crystal; space group; system; theory; remark; result
Rb3K3Hg3Te2Se; Imm2; at 4 GPa; r²SCAN; -; "min. optical phonon freq. at Γ (imag. as negative) 12.11 cm⁻¹; mean clamped-ion dielectric constant 6.341; directionally averaged long-wavelength refractive index 2.518"
Ir2NiGa; P4/mmm; -; HSE; -; theoretical VBM–CBM gap 0.00 eV
Ca2Ga3; Immm; -; HSE; -; formation energy -0.42 eV per atom
Ni2In-type MnCoGe; -; +3% [11-20] uniaxial strain; SevenNet-0 (machine-learned potential); without LO-TO splitting; ω_max(Γ) 253 cm⁻¹
intermetallic Hf2Al; #140; cell parameters taken from Hf2Si; OFR2; -; electronic density of states near the Fermi level (within about 0.2 eV) 0.943 states/eV per atom
Cu3Si; P63/mmc; -; WC; -; volume 11.6 Å3/atom
magnesium metastannate (MgSnO3); #63; -; MACE-MPA-0 (machine-learned potential); without LO-TO splitting; ω_max(Γ) 652 cm⁻¹
AgGeSb; #186; cell parameters taken from NaGeSb; HISS; -; electronic density of states near the Fermi level (within about 0.2 eV) 0.146 states/eV per atom
Sr3Sc2O6 (strontium scandium oxide); #139; cell parameters taken from Sr3Al2O6; DD-r2SCANH; -; theoretical smallest direct gap 5.068 eV
AgBSe2; #9; at a pressure of 8 GPa; PET-MAD-S 1.6 (machine-learned potential); doubtful; min. optical phonon freq. at Γ (imag. as negative) 52.68 cm⁻¹
ordered HfS0.5Se1.5; #12; -; rVV10; -; volume 25.1 Å3/atom
ordered In0.75Ga0.25Sb0.5As0.5; #8; -; SevenNet-l3i5 (machine-learned potential); -; bulk modulus 42 GPa
SrGeTa2O8; #12; -; GGA-PBEsol; -; formation energy -2.56 eV per atom
Co2Ni3Ag; P4/mmm; +0.75% biaxial strain in the (001) plane; HSE; -; volume 12.9 Å3/atom
Hf3SnO8 (hafnium tin oxide); #121; -; GGA-PBEsol; -; volume 11.1 Å3/atom
Nb2W3Al; R-3m; -; GGA-PBEsol; -; electron-phonon resistivity at 300 K 19.4 uOhm cm
Y2BiO2 (yttrium bismuth oxide); #139; -; mBEEF; -; electronic density of states near the Fermi level (within about 0.2 eV) 0.113 states/eV per atom
ordered HgSe0.75Te0.25; #160; -; r2SCAN+SOC; -; volume 30.7 Å3/atom
HgCd3STe3; P3m1; -; Stillinger-Weber (force field); -; volume 31.4 Å3/atom
TaWS3Se; #156; -; r2SCAN+D3(BJ)+SOC; -; theoretical VBM–CBM gap 0.00 eV
ZnVN2 (zinc vanadium nitride); #166; cell parameters taken from MgVN2; PBEsol+DMFT; -; "largest long-lived d-shell local moment in the paramagnetic state 0.381 Bohr magnetons; maximum instantaneous local moment of a d shell 1.671 Bohr magnetons; mass enhancement m*/m 1.446"
Na2CaGeCl6; #146; at a pressure of 1 GPa; TASK; -; theoretical smallest direct gap 5.112 eV
Cu2GaBSe4; I-4; -; PET-OMAD-S (machine-learned potential); -; bulk modulus 80 GPa
Sc2ZrTiAu8; I4/mmm; -; HSE; -; theoretical VBM–CBM gap 0.00 eV